Calculated properties

Compound & Space group & Functional & Remark & Result \\
\hline
Fe2MnGeN & I4/mcm & MACE-MPA-0 (machine-learned potential) & not the ground state & elastic constant C44 33.57 GPa; Poisson's ratio (Hill average) 0.309; longitudinal speed of sound in a polycrystal 4.885 km/s; transverse speed of sound in a polycrystal 2.570 km/s; elastic Debye temperature 388.1 K \\
Co4 Cu1 Ga5 & P4/mmm, No. 123 & PET-OMat-S (machine-learned potential) & - & elastic constant C44 79.29 GPa; Poisson's ratio (Hill average) 0.340; longitudinal speed of sound in a polycrystal 5.023 km/s; transverse speed of sound in a polycrystal 2.474 km/s; elastic Debye temperature 357.8 K \\
In4 Sc1 Y3 & P4/mmm, No. 123 & MACE-MPA-0 (machine-learned potential) & - & elastic constant C44 37.14 GPa; Poisson's ratio (Hill average) 0.366 \\
Ca1 In1 N1 Y2 & P4/mmm, No. 123 & PET-OMAD-S (machine-learned potential) & - & elastic constant C44 60.72 GPa; Poisson's ratio (Hill average) 0.202 \\